First-principles data

Formula	Space group	Case	Theory	Remark	Result
luzonite Ga0.75Al0.25As	P-43m, cubic	vanadium atom occupying a Ga lattice site, alloy with an ordered atomic arrangement	DD-RSH-CAM	this method missed its lab check on levels	emission width at 300 K (hole capture at charge -1) 0.25 eV
antiferrodistortive STO	-	Ni_Ti center, charge -1, spin 1/2, about C1 symmetry, nucleus: Ti with 6 O at 1.84 to 2.04 Å, 3.88 Å from the atom with the most spin, mean of 2 alike	DD-PBE0 on HSE06 geometries	hardly checked against measurements for such a metal; some of the distortion may be the host's own	isotropic ⁴⁷Ti hyperfine coupling a -7.45 MHz; axial ⁴⁷Ti hyperfine coupling b (A∥ = a + 2b) -1.05 MHz
amorphous 1:3:6 indium-gallium-zinc oxide	-	O atom (bonded to 4 Zn; 2.82 Å from the defect) at interstitial H (charge -1; as a hydroxyl; nearest metals Zn at 2.4 Å, Ga at 2.4 Å, Ga at 2.6 Å, Ga at 2.8 Å and Zn at 3.1 Å)	HSE06 on r2SCAN geometries	such values missed their lab check; a learned potential made the glass; metals trap two of the electrons, and in HSE06 such forms are almost never as stable as charge +1	quadrupole coupling C_Q of ¹⁷O -1.85 MHz
surface reaction SiH4* + F* → SiH3* + HF* on the Si-terminated Mo5Si3(110) surface	-	-	RPBE//rev-vdW-DF2	only an estimate, as no saddle converged	activation barrier from the separately adsorbed reactants 1.38 eV
amorphous Al2O3 with an amorphous ZrO2 overlayer	-	O vacancy (charge 0; 1.1 Å into the amorphous Al2O3 from the interface; nearest its centre are Al at 1.5 Å, Al at 1.7 Å and Zr at 2.0 Å) in a stack	PBEsol on HSE06 geometries	atoms' shifts narrowly missed their lab check; one small model of the interface	initial-state Al 2p binding-energy shift caused by the defect (one atom 1.5 Å from the defect's centre) -0.28 eV; initial-state Al 2p binding-energy shift caused by the defect (one atom 1.7 Å from the defect's centre) -0.25 eV; initial-state Zr 3d binding-energy shift caused by the defect (one atom 2.0 Å from the defect's centre) -0.24 eV; initial-state O 1s binding-energy shift caused by the defect (one atom 2.3 Å from the defect's centre) 0.09 eV; initial-state O 1s binding-energy shift caused by the defect (one atom 2.4 Å from the defect's centre) -0.39 eV; initial-state O 1s binding-energy shift caused by the defect (one atom 2.5 Å from the defect's centre) 0.02 eV
β-Si3N4(0001) with 6.0 NH2 and 6.0 NH per nm²	-	etch step (*N)2(*NH)SiH + HF(g) → (*N)2SiHF···*NH2 (HF adding across the Si-N back bond (to *NH)), 1.50 nm² cell	RPBE//r2SCAN+rVV10	r2SCAN+rVV10 missed its lab check on barriers; a higher saddle may lie on the way	activation barrier (from the adsorbed state) 1.17 eV
α-cristobalite SiO2(101) surface with 4.9 single silanol groups/nm²	-	reaction O-AlMeCl* + H2O → O-AlMe(OH)* + HCl (co-reactant's ligand exchange; following O-H* + AlMe2Cl → O-AlMeCl* + CH4; the grafted Al is bonded to one O and one OH of the surface), in-plane supercell area of 1.63 nm²	HSE06-D3(BJ)//r2SCAN+rVV10 with a CCSD(T) cluster correction	not checked against measurements	reaction energy (from the separated reactants to the separated products) 0.14 eV; reaction energy (from the separated reactants to the adsorbed products, before desorption) -0.14 eV; desorption energy of the gaseous product 0.28 eV
H2O2(ad) → 2 OH(ad) on Rh(111) (CH2CHCH2 precoverage: 3.0 nm⁻²)	-	in-plane cell area 1.01 nm²	harmonic transition-state theory on r2SCAN+rVV10//rev-vdW-DF2	the same calculation in rev-vdW-DF2 missed its lab check on clean surfaces' barriers; any barrier to entering the layer is left out; the slab's lower magnetic state isn't used	log10 of the reaction probability per collision from the gas (300 °C, if the layer doesn't block it) 0.0
InF3(01-12)	-	reaction In* + DME(g) → In(DME)* (DME = 1,2-dimethoxyethane) at a top In atom (originally bonded to 6 F), 1.17 nm² cell	RPBE//r2SCAN+rVV10	not checked against measurements	reaction energy of the ligand's uptake 0.25 eV
the aqueous equilibrium [MoO2(C2H3O2)(C2H4O2)(OH)(H2O)] ⇌ [MoO3(C2H3O2)(C2H4O2)]⁻ + H2O + H⁺	-	ligand, in any protonation state: acetate	DLPNO-CCSD(T)/CBS//B3LYP-D4 plus ωB97M-V/SMD solvation with no outer waters and a literature proton hydration energy	the same calculation in ωB97M-V/SMD missed its lab check; the method's mean absolute error on like measurements is 4.4 log units	pKa at 25 °C -0.5
H at an interstitial site in amorphous In-Hf oxide (In:Hf = 5:1 at. ratio)	-	averaged over sites	DD-PBE0	a learned potential made the glass; not checked against measurements; some of its traps are shallow in r2SCAN, and may ionise in a larger cell	transition level below conduction band (+1/-1) -0.38 eV; transition level below conduction band (+1/-1, after any downhill hop at each charge) -0.34 eV
the gas-phase insertion VCl4 + SiCl2 → V(SiCl3)Cl3	-	-	ωB97X-D3(BJ)	-	V-Cl distance (reacting bond in the first reactant) 2.12 Å; V-Cl Mayer bond order (reacting bond in the first reactant) 1.20; Hirshfeld charge on the V in the first reactant 0.34 e
Ga2O3 (amorphous)	-	O atom (bonded to 3 Ga; 2.43 Å from the defect) at an O vacancy with one H 2.1 Å away (charge -1; as H on metal; the missing O was bonded to 3 Ga; the metals nearest to the vacant site are Ga at 1.4 Å, Ga at 1.6 Å, Ga at 2.2 Å, Ga at 3.2 Å and Ga at 3.6 Å)	HSE06 on r2SCAN geometries	such values missed their lab check; a learned potential made the glass; metals trap two of the electrons	quadrupole coupling C_Q of ¹⁷O 5.33 MHz
low-density non-crystalline InGaZnO4 (mass density 5.24 g/cm³)	-	O atom (neighbours Zn at 1.99 Å (which has 4 O), Zn at 2.09 Å (4 O), In at 2.16 Å (5 O), In at 2.26 Å (5 O)), defect-free, melt-quenched sample 1, broadened by 1 eV, energy scale aligned to the experimental peak of ZnO	r2SCAN with a full core hole	such values missed their lab check; a learned potential made the glass	onset of the O K-edge absorption (where the cross-section reaches 0.25 Mb) 531.71 eV; centroid of the O K-edge absorption (over 528 to 548 eV) 538.47 eV; peak energy of the O K-edge absorption (1st of 4 peaks) 534.7 eV; peak energy of the O K-edge absorption (2nd of 4 peaks) 539.4 eV; peak energy of the O K-edge absorption (3rd of 4 peaks) 542.8 eV; peak energy of the O K-edge absorption (4th of 4 peaks) 546.7 eV
reaction Ni(acac)2* → Ni(CH3C(O)CHC(CH2)O)(acac)* + H* on Ni/Si-terminated NiSi(111) precovered with 5.2 Cl per nm²	-	1.54 nm² cell, acac: acetylacetonate	RPBE//rev-vdW-DF2	the layer rearranges into a higher form than its reference, and a lower one may exist; the search may have missed a lower arrangement of the layer; any barrier to entering the layer is left out	energy of the transition state relative to the gas-phase reactant 3.13 eV
reaction SiH2I2* → SiHI2* + H* on Si-terminated MnP-type RhSi(011) (axes b < a < c) precovered with 4.4 PF3 per nm²	-	in-plane cell area 1.58 nm²	harmonic transition-state theory on rev-vdW-DF2	this method missed its lab check on clean surfaces' barriers	log10 of the forward rate constant in s⁻¹ (200 °C) 3.2; log10 of the forward rate constant in s⁻¹ (300 °C) 4.7; log10 of the forward rate constant in s⁻¹ (400 °C) 5.8; log10 of the backward rate constant in s⁻¹ (300 °C, per site at unit coverages) 4.2; log10 of the reaction probability per collision from the gas (300 °C, if the layer doesn't block it) -9.5
magnesium oxide (MgO)	-	H_i–Ti_Mg complex, charge -1, spin 1, about C3v symmetry, nucleus: O with 6 Mg at 2.09 to 2.12 Å, 3.61 Å from the atom with the most spin, mean of 3 alike	r2SCAN on HSE06 geometries	in a test radical the isotropic part was over 25% off the all-electron value	isotropic ¹⁷O hyperfine coupling a -0.52 MHz; axial ¹⁷O hyperfine coupling b (A∥ = a + 2b) -0.35 MHz
GaN(0001), with three F for every four top Ga atoms	-	reaction Ga* + F* + H(Me2amd)(g) → Ga(Me2amd)* + HF(g) (Me2amd = N,N'-dimethylacetamidinate) at a top Ga atom (originally bonded to 3 N and 3 F), 1.40 nm² cell	RPBE//r2SCAN+rVV10	not checked against measurements; the polar slab has an unscreened field	reaction energy of the ligand's uptake -0.82 eV
Al(111) (clean)	-	band of the antisymmetric Ru-Al stretch of Al bonded to eight Al and Ru (mixed with the motion of the slab's own bonds; one mode per cell) at the reacting site after the step RuCp2 → Ru(C5H5)* + C5H5*, in-plane cell area of 1.1 nm²	rev-vdW-DF2	not checked against measurements; the product may have lower forms; less sure, as it couples to atoms that were held	infrared intensity (per cell, field normal to the surface) 0.0 km/mol
fcc Cu symmetric tilt Σ5 (310)/[001] GB with As solute	-	solute on the Cu site 2.1 Å away from the interface plane, boundary area of 0.81 nm² per solute atom	r2SCAN meta-GGA	this method missed its lab check	segregation energy from a substitutional site in bulk Cu (negative if bound) -0.23 eV
rocksalt-structured GaN with 4.17% of its cation sites taken by Be and 4.17% by Ti	-	cell and ions relaxed to zero stress, single Ga44Be2Ti2N48 SQS cell	r2SCAN meta-GGA	the same calculation in HSE06 missed its lab check	theoretical band gap (counting any defect levels) 1.39 eV
product-side complex on the gas-phase silylation pathway from In(CH3)3 + Si2Cl6 to In(SiCl3)(CH3)2 + SiCl3CH3	-	total electron spin 0	ωB97X-D3(BJ)	-	In-C distance (bond that the reaction breaks) 4.08 Å; In-C Mayer bond order (bond that the reaction breaks) 0.00; Si-Si distance (bond that the reaction breaks) 4.48 Å; Si-Si Mayer bond order (bond that the reaction breaks) 0.00; In-Si distance (bond that the reaction forms) 2.55 Å; In-Si Mayer bond order (bond that the reaction forms) 0.87
Si-Si bond rupture of Si(OH)F-Si under attack by OH⁻ (with N(CH3)4⁺) in aqueous solution, on an edge of a ten-atom cage of silicon with H caps, as on a (100) face (cluster model)	-	associative route in 1 M pre-associated etchant with 3 extra explicit solvent waters	ωB97M-V/C-PCM//B3LYP-D4	this method missed its lab check	Gibbs energy barrier at 25 °C (largest rise from the reactants or any minimum reached first) 51.1 kJ/mol; log10 of the Eyring rate per bond in s⁻¹ (25 °C, 1 mol/L of preassociated etchant) 3.8
amorphous In-Zn oxide (In:Zn = 5:1)	-	O atom (neighbours In at 2.08 Å (which has 5 O), In at 2.14 Å (5 O), In at 2.17 Å (5 O); 3.99 Å from the defect) at interstitial H (charge -1; as H on metal; nearest metals In at 1.9 Å, In at 2.0 Å, Zn at 2.7 Å, In at 2.9 Å and In at 3.5 Å)	r2SCAN meta-GGA	not checked against measurements; a learned potential made the glass; usually not the lowest form at this charge; includes a lasting rearrangement of the glass; without the cell's charged background, about 0.2 eV higher per unit of positive charge; with the core hole its sign may differ	initial-state O 1s binding-energy shift (relative to its element's mean in the defect-free film) -0.21 eV; initial-state O 1s binding-energy shift (relative to the same atom without the defect) -0.42 eV